InSbSe3, neutral missing Sb atom in a sheet, simulation box of 35 atoms; TM; calculated widest gap near the Fermi level 1.113 eV; calculated gap between filled and empty levels 0.000 eV
tetragonal Mn4TaHf3 (#123), Bi on the Ta site, sublattice concentration 1/4; SevenNet-0 (machine-learned potential); substitution energy 2.10 eV
rhombohedral Y8BTe4S3 (#166), neutral missing Y atom (3-fold site), 32-site supercell, all Δμ = 0 relative to the elemental phases; r2SCAN meta-GGA; formation energy 1.44 eV
tetragonal Al3Co3WTi (#115), neutral missing Ti atom, 32-site supercell, all Δμ = 0 relative to the elemental phases; r2SCAN meta-GGA; formation energy 2.61 eV
(100)-oriented orthorhombic Bi2Ti surface (#70), film thickness 7.2 Å; HSE06 hybrid DFT; density of states within about 0.2 eV of the Fermi level 0.460 states/eV per atom
tetragonal GaV5Ge2 (#140); DFT (PBEsol); density of states within about 0.4 eV of the Fermi level 0.833 states/eV per atom; shear modulus (Hill average) 99.38 GPa; Young's modulus (Hill average) 253.3 GPa; elastic constant C11 382.0 GPa; elastic constant C12 108.8 GPa; elastic constant C13 97.91 GPa
(001)-oriented orthorhombic Ti6CO2 surface (#58), film thickness 4.4 Å; r2SCAN meta-GGA; mean distance to the nearest neighbour 1.977 Å; distance between the film's outermost nuclei 2.879 Å; shortest distance between two atoms 1.922 Å
Al3Ta2, film, in (100) orientation,, film thickness ~9 Å; SOGGA; work function 4.22 eV
monoclinic In2TeS4 (#12); r2SCAN+D4 (remark: doubtful: it includes the strain energy of another functional's geometry); energy of mixing from In2Te5 and In2S5 in the C2/m structure -145.2 meV/atom
AgCuZnGeTe4 (I-4); PET-OMAD-S (machine-learned potential); bulk modulus 50 GPa
cubic ZnPtHfMg (#216); DFT (PBEsol); elastic constant C44 80.23 GPa; Poisson's ratio (Hill average) 0.336; longitudinal speed of sound in a polycrystal 4.162 km/s; transverse speed of sound in a polycrystal 2.069 km/s; elastic Debye temperature 270.8 K
monoclinic ordered Sn0.1Ge0.3Si0.6 (#8), neutral missing Si atom (site 6 of 6), simulation box of 30 atoms; DFT (PBEsol) (remark: doubtful: the moment doesn't fit the electron count, so bands are partly filled on this k-mesh); net spin moment of the cell 0.666 μB; largest spin moment on one atom 0.081 μB
(110)-oriented tetragonal Sn2InCu surface (#123), film thickness 6.8 Å; DFT (PBEsol); density of states within about 0.2 eV of the Fermi level 0.343 states/eV per atom
(10-11)-oriented trigonal Os2SrO6 surface (#162), film thickness 3.4 Å; vdW-DF3-opt2; calculated band gap 0.16 eV
TiNi2Cu (P4/mmm); HSE06 hybrid DFT (remark: doubtful: it includes the strain energy of another functional's geometry); formation energy -0.26 eV per atom
triclinic ordered FeAsTe0.5Se0.5 (#2); r2SCAN meta-GGA; volume 16.9 Å³ per atom
monoclinic ordered In0.5Ga0.5S (#12); r2SCAN+D3(BJ); bulk modulus 34 GPa
Mg2RuSn (P63/mmc); HSE06 hybrid DFT (remark: doubtful: the average over energy may be far from the value at the Fermi level itself, and can even change the other way); density of states within about 0.4 eV of the Fermi level 0.497 states/eV per atom
hexagonal Ca2NI (#194); DFT-LDA; calculated widest gap near the Fermi level 2.235 eV; calculated gap between filled and empty levels 2.235 eV
(010)-oriented orthorhombic ordered CdS0.5Te0.5 surface (#26), film thickness 22.5 Å; r2SCAN meta-GGA; calculated band gap 1.04 eV
(100)-oriented orthorhombic BiPO4 surface (#63), film thickness 10.5 Å; HSE06 hybrid DFT; ionization energy 8.26 eV
HfSbTe4 (C2/m), sheet, 1 layer; DFT-LDA (remark: doubtful); work function 5.38 eV
triclinic SnPd2BaSb (#2), Ca on the Ba site, sublattice concentration 1/6; DFT (PBEsol); density of states within about 0.4 eV of the Fermi level 0.499 states/eV per atom
monoclinic InPd (#12), neutral missing In atom (next to 6 Pd), simulation box of 30 atoms; r2SCAN meta-GGA; mean outward shift of the defect site's first shell of neighbours 0.027 Å; largest shift of a host atom 0.198 Å
orthorhombic ordered Na2Mg0.5Zn0.5Cl2Br2 (#71); rMS-RPBEl (remark: doubtful: it includes the strain energy of another functional's geometry); formation energy -1.51 eV per atom
Fe2Si (P-3m1); DFT-LDA; density of states within about 0.4 eV of the Fermi level 0.813 states/eV per atom; spin polarisation near the Fermi level 6.21 %; largest spin moment on one atom 2.391 μB
Ge6STe5 (P1), P substituting for Te (site 4 of 5), 1 in 10; DFT (PBEsol); substitution energy 0.57 eV
(100)-oriented monoclinic Ti2Te3 surface (#12), film thickness 18.0 Å; PET-OMat-S (machine-learned potential); surface energy 0.07 J/m²
TaRu5Al4 (P4/mmm), neutral Ru-on-Ta antisite, 40-atom cell; r2SCAN meta-GGA; density of states within about 0.4 eV of the Fermi level 0.626 states/eV per atom
(001)-oriented monoclinic ordered LiTe0.5S1.5 surface (#14), film thickness 3.8 Å; rMS-RPBEl; ionization energy 5.79 eV
tetragonal Al3AsSb2 (#119), Ge on the As site, sublattice concentration 1/9; SCAN+rVV10 (remark: doubtful); net spin moment of the cell 0.249 μB; largest spin moment on one atom 0.035 μB
V3Ir (Fm-3m), (110) surface, 10.5 Å film; HISS+SOC (remark: doubtful: it includes the strain energy of another functional's geometry); surface energy 3.31 J/m²